Computed values

- AsP5 (space group Cm): HSE06+D3(BJ) (remark: doubtful) electron effective mass 0.28 m₀
- RuO2 (space group P42/mnm): DFT (r2SCAN) intrinsic resistivity at 300 K 31.9 micro-ohm cm; vs experimental value: resistivity 40 μΩ cm (298 K)
- Sn2PAs (space group R3m): TM formation energy 0.03 eV/atom
- In2Cu2MgS5 (space group Cm), ε_biax = +4.5% in the (010) plane, all other strains zero: hybrid DFT (HSE06) (remark: doubtful: this method may have relaxed the cell to another structure than the given one) computed direct band gap 1.193 eV, strain energy 34.43 meV per atom, direction-averaged in-plane stress σip (positive for tension) 3.951 GPa